Calculated properties

Compound & Space group & System & Theory & Remark & Result \\
\hline
surface reaction CH$_{3}$NC(CH$_{3}$)O_ads → CH$_{3}$C(O)NCH$_{2}$_ads + H_ads on single-crystal Rh(111) & - & - & rev-vdW-DF2 & not checked against measurements & ΔE$_{rxn}$ (species adsorbed separately) -0.18 eV \\
W (110), bare & - & reaction MoCl5 → MoCl4* + Cl* at a full inhibitor layer of p-toluidine (bound by toluidine → C7H8N* + ½ H2; 2.0 per nm²), less one molecule per cell,, in-plane cell area 1.48 nm², pressure of the gas 10 Pa & transition-state theory on r2SCAN+rVV10 & not checked against measurements; from a constrained structure, not a true saddle; with estimated vibrations & Arrhenius activation energy of the surface reaction starting from the adsorbed state at 400 °C 0.21 eV; log₁₀ of the Arrhenius prefactor for the surface reaction starting from the adsorbed state, in s⁻¹, at 400 °C 13.2; log10 of the surface reaction rate constant relative to the adsorbed state, k in s⁻¹, T = 400 °C 11.7; log10 of the site-normalized forward reaction rate in s⁻¹ at 400 °C, treating the reaction as irreversible 4.1 \\
zinc-blende InP & F-43m & Y on In's site, neutral, 1e20 defects/cm³ & r2SCAN + T-matrix and Boltzmann transport & this method missed its lab check & k$_{L}$ (T = 300 K, boundary scattering length 20 nm) 4.21 W/(m K); k$_{L}$ (T = 300 K, boundary scattering length 100 nm) 9.54 W/(m K); k$_{L}$ (T = 300 K, boundary scattering length 1000 nm) 17.7 W/(m K) \\
interstitial carbon at an asymmetric 70° grain boundary in hexagonal close-packed ruthenium, boundary planes (10 $\bar{6}$ $\bar{4}$ 1)/(8 $\bar{6}$ $\bar{2}$ $\bar{9}$) & - & position 39 in the MLIP stability order of 94 sites (most stable = 1), coverage of 0.99 solute atoms per nm² & PBEsol + Landauer transport & the same calculation in r2SCAN missed its lab check on pure metals' clean boundaries & segregation-induced change in GB specific resistance 0.055 fΩ m²; areal resistance 0.818 fΩ m²; R̄ (incident from (10 $\bar{6}$ $\bar{4}$ 1) grain) 53.4 %; R̄ (incident from (8 $\bar{6}$ $\bar{2}$ $\bar{9}$) grain) 59.0 %; specific Landauer conductance (per unit area) 0.6876 ×10¹⁵ S/m² \\
solid Ti(C6H7N2)2(NMe2)2 (C6H7N2 has SMILES CN=c1cccc[n-]1) & - & molecular crystal, space group Fdd2, 2 formula units per primitive cell & rev-vdW-DF2 & - & d$_{avg}$(Ti–N) 2.089 Å; nearest C–H distance between neighboring molecules 2.71 Å; minimum intermolecular H–H distance 2.20 Å; minimum intermolecular C–C distance 3.58 Å \\
cyclo-C(CH$_{2}$CH$_{3}$)CH$_{2}$CH$_{2}$CH$_{2}$CH adsorbed on the Al/Ir-terminated IrAl(110) surface & - & - & rev-vdW-DF2 & this method missed its lab check & E$_{ad}$ (negative = bound) -1.24 eV; formation energy (reference species: CH$_{4}$(g), H$_{2}$(g)) 4.64 eV \\
HfSiO4 & I41/amd & vacancy of Si, net spin 2 μB at charge 0 and 1 μB at charge -1 & DD-r2SCAN & the same atoms are lower as another defect; such values missed their lab check & vertical emission energy for recombination of a conduction band electron with the defect in charge state 0 3.86 eV; vertical absorption energy for exciting an electron from the defect at charge -1 to the conduction band 7.01 eV; vertical optical emission energy, defect to valence band, charge -1 before capture 1.57 eV; E$_{opt}$ (vertical), hole photoionization to the valence band from charge 0 4.72 eV \\
Si(100)-(2×1), with one F on each dimer atom & - & etch step (*Si)2SiF2 + H(g) → (*Si)SiHF2 + *Si• (H• breaking the Si-Si back bond; once the site has reacted with 1 F2), 1.18 nm² cell & RPBE//r2SCAN+rVV10 & not checked against measurements; its electronic state is in doubt & reaction energy relative to the separated reactants, at the most favorable site found -1.26 eV \\
AlN(10$\bar{1}$0) with each surface Al terminated by one F and each surface N by one H & - & etch step *AlF + HCl(g) → *AlF-Cl + H (on 1 N) (HCl splitting its H-Cl bond), simulation cell of 0.93 nm² & transition-state theory on r2SCAN+rVV10 & not checked against measurements; a higher saddle may lie on the way & common logarithm of the rate in s⁻¹ per empty site for crossing the barrier from the gas at 1 Torr and 25 °C -26.1; common logarithm of the rate in s⁻¹ per empty site for crossing the barrier from the gas at 1 Torr and 250 °C -14.1; common logarithm of the rate in s⁻¹ per empty site for crossing the barrier from the gas at 1 Torr and 600 °C -7.6; log base 10 of the per-second reaction rate constant of the adsorbed species at 25 °C -23.8; log base 10 of the per-second reaction rate constant of the adsorbed species at 250 °C -8.9; log base 10 of the per-second reaction rate constant of the adsorbed species at 600 °C -0.9 \\
surface reaction MoO(CH$_{3}$)Cl_ads → Mo(CH$_{3}$)Cl_ads + O_ads on single-crystal Mo(110) & - & - & r2SCAN+rVV10//rev-vdW-DF2 & the same calculation in rev-vdW-DF2 missed its lab check & activation energy (E$_{a}$) relative to the adsorbed reactant state 0.31 eV \\
amorphous In-Zn oxide (In:Zn = 2:1) & - & O atom (bonded to 3 In and 1 Zn at 2.05 to 2.24 Å), defect-free, quenched sample 1 & LAK on r2SCAN geometries & such values missed their lab check; a learned potential made the glass & ¹⁷O quadrupolar coupling constant C_Q 2.95 MHz \\
gaseous Zr(MeCp)⁻ & - & triplet, anion of: (methylcyclopentadienyl)zirconium & r2SCAN-D4//ωB97X-D3(BJ) & - & electronic energy difference E(quintet) − E(triplet) 0.14 eV \\
rhombohedral LiNbO$_{3}$ & R3c & titanium interstitial defect (Ti$_{i}$) & r2SCAN & the guest may have taken a host atom's site; this charge state isn't settled & shortest Ti–O bond length, q = +4 1.89 Å \\
a-Si$_{3}$N$_{4}$ surface bearing 4.3 NH$_{2}$ groups and 4.3 NH groups per nm² & - & reaction Ru(chd)(CO)3 → Ru(chd)(CO)2* + CO (Ru(chd)(CO)3 = tricarbonyl(1,3-cyclohexadiene)ruthenium) at a full inhibitor layer of acetylacetone (enol) (bound by Hacac + NH2* → C5H7O2* + NH3; 3.4 per nm²), A = 1.16 nm² per cell & r2SCAN+rVV10 & not checked against measurements; from a constrained structure, not a true saddle; its edge-sharing tetrahedra may be unusually reactive; one patch of a glass that a learned potential made; the slab has a lower form & transition-state energy referenced to the reactants at infinite separation 5.01 eV; activation barrier from the adsorbed state 5.63 eV; shift of the transition-state energy by the inhibitor, inhibited less uninhibited surface, each at its best site 4.18 eV \\
a free-standing (001) film of 6 cation layers cut from polar orthorhombic (Pca21) Hf0.5Zr0.5O2 & - & polar axis c, Hf and Zr in alternate planes, with 2 H2O taken up on each face and 1 × (H⁺ taken off on the positive face and H⁺ added on the negative face) per 26 Å² cell & one-shot HSE06 on r2SCAN+rVV10 orbitals and geometries & not checked against measurements & specific surface energy (mean of both faces, relative to the crystal and free H2O at 0 K) -0.10 J m-2; energy above the monoclinic bulk (space group P21/c), with H$_{2}$O referenced to the free molecule at 0 K 38.7 meV per cation; parent bulk phase energy with the monoclinic (P21/c) bulk set to zero 66.7 meV per cation \\
W2N & I41/amd & randomly placed W vacancies, 3.1 per 100 lattice sites, or 5% of the W sites & PBEsol & - & shortest N–N distance 2.65 Å; smallest separation between any nitrogen atom and its nearest tungsten neighbour 1.96 Å; shortest W–W distance 2.60 Å \\
fluorinated hexagonal wurtzite (P6_3mc) ZnO(10$\bar{1}$0) with 11.9 F/nm² & - & reaction Zn* + 2 F* + 2 CH3CN(g) → Zn vacancy + ZnF2(CH3CN)2(g) at a top Zn atom (originally bonded to 4 F and 1 O), surface area of 1.34 nm² per cell & HSE06-D3(BJ)//r2SCAN+rVV10 & not checked against measurements; the surface is metastable, as it has a lower form & total reaction energy per atom removed 1.51 eV \\
gas-phase dissociative ionization e⁻ + ZrEtCl → ZrCl⁺ + C2H5 + 2 e⁻ & - & - & CCSD(T)//ωB97X-D3(BJ) & not checked against measurements; a ground state's spin is unsure & minimum energy thermochemically required for the reaction at 0 K 9.56 eV \\
reaction GaClBr$_{2}$⁺(g) → GaClBr(g) + Br⁺(g) & - & - & ωB97M-V//ωB97X-D3(BJ) & not checked against measurements & dissociation energy D_0 4.63 eV \\
amorphous In-Ga-Zn oxide (In:Ga:Zn = 1:1:2) & - & Zn atom (bonded to 4 O at 1.96 to 2.06 Å), defect-free, quenched sample 3 & HSE06 on r2SCAN geometries & such values missed their lab check; a learned potential made the glass & electric quadrupole interaction constant C_Q(⁶⁷Zn) 12.0 MHz \\
oxygen vacancy near the SiO$_{2}$/Si(001) interface & - & 3.1 Å deep in amorphous SiO$_{2}$ measured from interface 2, site bonded to 2 Si atoms, Fermi level at the VBM of Si, O$_{2}$ molecules as reservoir & HSE06 & one site in one model; probably a metastable form; the defect moves or rebonds away from this site; not converged with the cell's size; not checked against measurements & formation energy for a defect charge of +2 7.19 eV \\
amorphous In-Ga-Zn-O (In:Ga:Zn = 10:1:1) & - & random O atom, defect-free & LAK with a full core hole on r2SCAN geometries & such values missed their lab check; a learned potential made the glass & 1σ width of the distribution of O K-edge spectral centroids over 32 absorbing sites 0.28 eV; average centre of mass of the K-edge X-ray absorption spectra of the 3 oxygen atoms bound to 2 In and 1 Ga, taken between 528 and 548 eV with 1 eV broadening on an energy axis calibrated to the measured ZnO peak 538.26 eV; 9-site mean of the normalised first moment M$_{1}$/M$_{0}$ of the O K-edge XAS for absorbers bonded to 3 In (528–548 eV integration window, 1 eV broadening, calibrated against the measured ZnO peak) 538.17 eV; average centre of mass of the K-edge X-ray absorption spectra of the 5 oxygen atoms bound to 3 In and 1 Ga, taken between 528 and 548 eV with 1 eV broadening on an energy axis calibrated to the measured ZnO peak 538.48 eV; average centre of mass of the K-edge X-ray absorption spectra of the 4 oxygen atoms bound to 3 In and 1 Zn, taken between 528 and 548 eV with 1 eV broadening on an energy axis calibrated to the measured ZnO peak 538.21 eV; 8-site mean of the normalised first moment M$_{1}$/M$_{0}$ of the O K-edge XAS for absorbers bonded to 4 In (528–548 eV integration window, 1 eV broadening, calibrated against the measured ZnO peak) 538.26 eV \\
a-InGaZnO$_{4}$ (cooling rate 270 K/ps) & - & Zn atom (bonded to 4 O at 1.93 to 2.08 Å), pristine structure from quench run 4 & HSE06 on r2SCAN geometries & such values missed their lab check; a learned potential made the glass & electric quadrupole interaction constant C_Q(⁶⁷Zn) -19.4 MHz \\
InAs & - & aluminum interstitial defect (Al$_{i}$) & HSE06 & this charge state isn't settled & shortest Al–As bond length, q = +3 2.53 Å \\
CuAu-I ordered InGaAs2 & P-4m2 & vacancy of In, net spin 2 μB at charge -1 and 1 μB at charge -2 & r2SCAN & one charge would lose its carrier to a band & ΔQ (-1/-2) 2.82 amu^½ Å; max. atomic displacement, -1/-2 0.09 Å \\
BN & F$\bar{4}$3m & perfect dislocation of pure screw character, 1/2⟨110⟩ dislocation, line along ⟨110⟩, most stable core structure found, dipole array with a core–core distance of 13 Å & HSE06 on r2SCAN geometries & not checked against measurements & total dislocation energy per unit length, core plus elastic 2.691 eV/Å \\
Si-substituted wurtzite Al$_{0.75}$Sc$_{0.25}$N (cation-site fraction 18.8%) with compensating cation vacancies (cation-site fraction 6.25%) & - & cell and ions relaxed to zero stress, one Al$_{24}$Sc$_{12}$Si$_{9}$N$_{48}$ SQS cell, single ferroelectric domain & r2SCAN+rVV10 & this method missed its lab check & piezoelectric coefficient d$_{33}$ 20.2 pm/V; piezoelectric coefficient d$_{31}$ -6.5 pm/V; piezoelectric coefficient d$_{15}$ -1.8 pm/V; d33,f (clamped film, along c) 13.10 pm/V \\
zinc-blende ZnS(110), with one H2S for each top Zn, a third of them split into SH and H & - & surface S atom (bonded to 4 Zn; 3.8 Å below the surface's top heavy atom) & HSE06 ΔSCF on r2SCAN+rVV10 geometries & its lab check passed, but had no case like this; the surface is metastable, as it has a lower form & binding energy E$_{b}$ of the sulfur 2p3/2 level with respect to the vacuum level on a scale anchored to one measured peak 166.48 eV; S 2p3/2 relative binding energy (substrate line set to zero) 0.12 eV \\
amorphous In-Zn oxide (In:Zn = 1:5) & - & Zn atom (bonded to 4 O; 3.40 Å from the defect) at an O vacancy holding one H (charge -1; as H on metal; the missing O was bonded to 1 In and 3 Zn; nearest metals Zn at 1.8 Å, Zn at 2.2 Å, In at 2.3 Å, Zn at 2.5 Å and Zn at 3.1 Å) & HSE06 on r2SCAN geometries & such values missed their lab check; a learned potential made the glass; it may ionize in a larger cell; metals trap two of the electrons, and in HSE06 such forms are almost never as stable as charge +1 & electric quadrupole interaction constant C_Q(⁶⁷Zn) 16.3 MHz \\
complex formation equilibrium C$_{3}$H$_{4}$N$_{2}$ + [Pt(H$_{2}$O)$_{4}$]²⁺ ⇌ [Pt(C$_{3}$H$_{4}$N$_{2}$)(H$_{2}$O)$_{3}$]²⁺ + H$_{2}$O in aqueous medium & - & ligand, in any protonation state: pyrazole & DLPNO-CCSD(T)/CBS//B3LYP-D4 plus ωB97M-V/SMD solvation with no outer waters & the same calculation in ωB97M-V/SMD missed its lab check; the method's mean absolute error on like measurements is 9.5 log units & log K for binding at 25 °C 13.5 \\
reaction [Sr(H$_{2}$O)$_{9}$]²⁺ + C$_{2}$H$_{6}$O$_{7}$P$_{2}$²⁻ ⇌ [Sr(C$_{2}$H$_{6}$O$_{7}$P$_{2}$)(H$_{2}$O)$_{5}$] + 4 H$_{2}$O in aqueous solution & - & ligand, in any protonation state: 1-hydroxyethane-1,1-diphosphonate & ωB97M-V/SMD//B3LYP-D4 with 12 explicit outer waters & this method missed its lab check; the method's mean absolute error on like measurements is 1.8 log units & log K for binding at 25 °C 1.9; standard Gibbs energy of reaction (Δ$_{r}$G°) at 25 °C -10.6 kJ/mol \\
gas-phase ion-pair formation e⁻ + TiMeCl3 → TiMeCl2⁺ + Cl⁻ + e⁻ & - & - & r2SCAN-D4//ωB97X-D3(BJ) & not checked against measurements & minimum energy thermochemically required for the reaction at 0 K 8.90 eV \\